Simulation summary

Calculations on NaLi3F4 (Pm-3m) with DFT-LDA yield an excess enthalpy over a mechanical mixture of Fm-3m LiF and Fm-3m NaF of 83.95 meV per atom.